- transfer of the cyclo-CCHCHCHCHCH ligand from the Ru adatom of Ru(cyclo-CCHCHCHCHCH)* to the Ru(0001) surface: rev-vdW-DF2 Ru-C bond length in the transition state (breaking bond) 2.73 Å, ν‡ (magnitude of the imaginary frequency, fixed slab) 62 cm^-1, net QTAIM charge on the adsorbate in the transition state -0.57 e, zero-point vibrational energy correction to the forward reaction barrier -0.04 eV